When δ2-MoN (biaxial ε_∥ = +0.75%, (11-20) plane) is calculated with DFT-r2SCAN, the out-of-plane strain normal to (11-20) is -0.559 %.

When Ge3Sn3N8 [R-3m] (-1% biaxial strain in the (11-20) plane) is calculated with DFT-PBEsol, the out-of-plane strain normal to (11-20) is 0.548 %.

We ran DFT-PBEsol on Hf₄C₃N [R-3m] (biaxial ε_∥ = +1.2%, (11-20) plane) and found that its out-of-plane strain normal to (11-20) is -0.574 %.

When Na₂ZrWS₄ [P-6m2] (biaxial ε_∥ = +0.5%, (11-20) plane) is calculated with DFT-PBE, the out-of-plane strain normal to (11-20) is -0.603 %.